First-principles data

the third transition state in the aqueous cleavage of the Ge-N bond of GeF3-NH2 (a cluster model of the oxidised surface of a nitride of Ge) by HCl (3 further explicit waters, etchant at 1 mol/L, its parts already together, associative path; at this point: Ge-O forms) was studied in B3LYP-D4/C-PCM, where its length of the Ge–N bond to the leaving group equals 1.953 Å, its magnitude of the unstable-mode frequency equals 99 cm⁻¹, its Ge-O distance (forming bond) equals 3.132 Å and its attack angle relative to the bond to the leaving group equals 61 degrees.

Within B3LYP-D4/C-PCM, the second intermediate in the aqueous cleavage of the Ge-N bond of GeF3-NH2 (a cluster model of the oxidised surface of a nitride of Ge) by acid hydrolysis with H3O⁺ (3 further explicit waters, etchant at 1 mol/L, associative path; at this point: adduct) is found to have a length of the Ge–N bond to the leaving group of 1.927 Å, an internuclear separation R(Ge–O) of the new bond of 1.838 Å and a ∠(new ligand–central atom–leaving group) of 118 degrees.

Within B3LYP-D4/C-PCM, the fifth intermediate in the aqueous cleavage of the Ge-N bond of GeF3-NHGe(OH)3 (a cluster model of the oxidised surface of a nitride of Ge) by H2O2 (keeping its O-O bond) (3 further explicit waters, etchant at 1 mol/L, associative path; at this point: adduct) is found to have a length of the Ge–N bond to the leaving group of 2.063 Å.